At the transition-state theory on optB88-vdW//r2SCAN+rVV10 level, the reaction Ru(tmm)(CO)3 → Ru(tmm)(CO)2* + CO (Ru(tmm)(CO)3 = tricarbonyl(trimethylenemethane)ruthenium) at a full inhibitor layer of acetic acid (bound by AcOH + OH* → C2H3O2* + H2O; 0.7 per nm²) on methylated amorphous SiO2 with 2.8 Si-CH3/nm² and 1.4 OH/nm² (model of SiOCH) (A = 1.45 nm², P = 10 Pa) (remark: not checked against measurements; an unconfirmed saddle; one patch of a glass that a learned potential made; the slab may have a lower form; with estimated vibrations) shows an Arrhenius Ea of the reaction from the adsorbed state at 250 °C of 1.63 eV, a log10[k(250 °C)/s⁻¹] for the adsorbed precursor state reacting of -2.6, a log10 of the reverse rate constant in s⁻¹ at 250 °C of 10.1 and a log10 of the reaction probability at 250 °C of -14.7.